{"formula": "a Si vacancy near the interface of SiO2 on 4H-SiC(1-100)", "case": "0.2 Å into the 4H-SiC from interface 2, at a site bonded to 3 C + 1 O", "xc": "r2SCAN meta-GGA", "remark": "one site in one model; one charge is only metastable; the same calculation in HSE06 missed its lab check", "transition level above valence band of 4H-SiC (-2/-3) [eV]": 2.78, "transition level above valence band of 4H-SiC (-3/-4) [eV]": 3.30}